First-principles data

MgO2Sn, isolated sheet, biaxial strain ε∥ = -1% by DFT-PBEsol → valence band maximum below the vacuum level 5.21 eV
AlBN2 (P-3m1) by DFT (LDA) (remark: doubtful: it includes the strain energy of another functional's geometry) → heat of formation -0.87 eV/atom